Computed values

Task: estimate the HISS result for Au on Ga's site in wurtzite GaN (P63mc) (net spin 1 μB at charge -1 and 0 μB at charge -2) (remark: such barriers missed their lab check, and real ones can be far lower).
Answer: classical electron-capture energy barrier from the crossing of the configuration-coordinate curves, initial charge -1 0.36 eV, ΔE$_{b}$ for e⁻ capture (Marcus), initial charge state -1 0.31 eV and Marcus hole-capture barrier, q = -2 1.65 eV

Task: estimate the HISS result for a silver-on-gallium substitution in indium gallium zinc oxide (P2/m, #10) (with its cations ordered, net spin 1 μB at charge +1 and 0 μB at charge 0) (remark: such barriers missed their lab check, and real ones can be far lower).
Answer: classical electron-capture energy barrier from the crossing of the configuration-coordinate curves, initial charge +1 0.70 eV, ΔE$_{b}$ for e⁻ capture (Marcus), initial charge state +1 0.84 eV, classical hole capture barrier at charge 0 from the configuration coordinate diagram 0.02 eV and Marcus hole-capture barrier, q = 0 0.04 eV

Q: What does HISS give for interstitial C in β-Ga2O3 (C2/m) (net spin 1 μB at charge +1 and 0 μB at charge 0, in a metastable form at charge +1) (remark: one charge is never the lowest (negative U); such barriers missed their lab check, and real ones can be far lower)?
A: The classical electron-capture energy barrier from the crossing of the configuration-coordinate curves, initial charge +1 is 0.04 eV and the ΔE$_{b}$ for e⁻ capture (Marcus), initial charge state +1 is 0.06 eV.

Q: What does r²SCAN give for interstitial copper in monoclinic hafnium(IV) oxide (P2$_{1}$/c, #14) (net spin 1 μB at charge +2 and 0 μB at charge +1) (remark: one vibration describes it poorly; the host also self-traps holes; such barriers missed their lab check, and real ones can be far lower)?
A: The classical hole capture barrier at charge +1 from the configuration coordinate diagram is 0.00 eV and the Marcus hole-capture barrier, q = +1 is 0.00 eV.

Task: estimate the r²SCAN result for a missing indium atom in bixbyite diindium trioxide (on the In site with 6 O neighbours at a mean 2.19 Å, net spin 3 μB at charge +2 and 2 μB at charge +1) (remark: the same atoms are lower as another defect; the spin is unsure; one charge would lose its carrier to a band; the host also self-traps holes; such barriers missed their lab check, and real ones can be far lower).
Answer: classical hole capture barrier at charge +1 from the configuration coordinate diagram 0.18 eV

Task: estimate the r²SCAN result for interstitial scandium in elemental silicon (net spin 0 μB at charge +3 and 1 μB at charge +2) (remark: one charge would lose its carrier to a band; from an extrapolated curve; such barriers missed their lab check, and real ones can be far lower).
Answer: classical hole capture barrier at charge +2 from the configuration coordinate diagram 0.11 eV

Q: What does DD-r2SCAN give for interstitial manganese in germanium (net spin 5 μB at charge +2 and 4 μB at charge +1) (remark: the carrier changes its orbital on the way; from an extrapolated curve; such barriers missed their lab check, and real ones can be far lower)?
A: The classical electron-capture energy barrier from the crossing of the configuration-coordinate curves, initial charge +2 is 0.27 eV.

Task: estimate the HSE06 result for a rhodium-on-silicon substitution in beta-trisilicon tetranitride (net spin 1 μB at charge -2 and 0 μB at charge -3, in a metastable form at charge -2) (remark: one charge is never the lowest (negative U); the spin is unsure; a lower electronic state was found; the carrier changes its orbital on the way; one vibration describes it poorly; such barriers missed their lab check, and real ones can be far lower).
Answer: classical electron-capture energy barrier from the crossing of the configuration-coordinate curves, initial charge -2 0.00 eV, ΔE$_{b}$ for e⁻ capture (Marcus), initial charge state -2 0.01 eV and Marcus hole-capture barrier, q = -3 1.42 eV